ωB97X-D3(BJ) gives gaseous NiH(dmap) (name: (1-dimethylamino-2-propoxo)hydridonickel) a Ni–H distance (center to ligand) of 1.561 Å, a R_Ni–O of 1.813 Å, a R_Ni–N of 2.082 Å, an angle between the Ni–H and Ni–N bonds of 106 °, an angle between the Ni–H and Ni–O bonds of 153 ° and an angle between the Ni–N and Ni–O bonds of 87 °.
ωB97X-D3(BJ) gives Ni(TMEDA)Cl2 + BH3 → NiH(TMEDA)Cl + BH2Cl (ligand exchange, gas phase) (tmeda: tetramethylethylenediamine) (remark: a ground state's spin is unsure) a d(Ni–H) of the new bond in the first product of 1.56 Å, a Mayer bond order of the first product's new nickel–hydrogen bond of 0.90 and a Ni Hirshfeld charge (first product) of 0.18 e.
ωB97X-D3(BJ) predicts that gaseous NiH2⁻ (doublet, anion of: nickel dihydride) has a Ni–H distance (center to ligand) of 1.586 Å and a H–Ni–H angle of 180 °.
ωB97X-D3(BJ) predicts that the gas-phase ligand exchange Ni(CH2CHCH2)Cp + AlH(CH3)2 → NiHCp + Al(CH2CHCH2)(CH3)2 has a d(Ni–H) of the new bond in the first product of 1.54 Å, a Mayer bond order of the first product's new nickel–hydrogen bond of 0.97, a Ni Hirshfeld charge (first product) of 0.21 e, an Al–C internuclear separation for the new bond in the second-listed product of 2.00 Å, a MBO(Al–C) for the new bond in the second product of 1.48 and a Hirshfeld charge at the Al center of the second product of 0.49 e.
ωB97X-D3(BJ) gives the ligand-exchange pathway from Ni(CH2CHCH2)2 + AlH3 to NiH(CH2CHCH2) + AlH2(CH2CHCH2) in the gas phase a d(Ni–H) of the new bond in the first product of 1.49 Å, a Mayer bond order of the first product's new nickel–hydrogen bond of 0.83, a Ni Hirshfeld charge (first product) of 0.13 e, an Al–C internuclear separation for the new bond in the second-listed product of 2.01 Å, a MBO(Al–C) for the new bond in the second product of 1.56 and a Hirshfeld charge at the Al center of the second product of 0.39 e.